DFT results

| Formula | Symmetry | Case | Method | Result |
|---|---|---|---|---|
| LuScP2O8 | #119 | - | DFT-PBE | formation energy per atom -2.9 eV/atom |
| TiCu2Ga | Fm-3m | - | DFT (LDA) | cell volume per atom 13 Å³ per atom |
| Cu3Au-type PtCu3 | - | at 3 GPa | DFT-PBE | cell volume per atom 13 Å³ per atom |
| Li2ZrN2 | #164 | (0001) biaxial strain, ε = +0.8% | MACE-MPA-0 (machine-learned potential) | cell volume per atom 11 Å³ per atom |